1. In2GaSbAs2 [P3m1], neutral As-on-Ga antisite, 24-atom cell, from the pure elements: MACE-MPA-0 (machine-learned potential) energy of formation 1.25 eV